Calculated properties

The 193Ir Mössbauer spectrum of TiIr2Pt (space group P4/mmm) was studied in r2SCAN meta-GGA, where its Ir Mössbauer ΔE_Q equals 0.91 mm/s, its zz component of the Ir electric-field-gradient tensor in its principal axis system equals 5.50 ×10²¹ V/m² and its asymmetry parameter of the electric field gradient at Ir equals 0.68.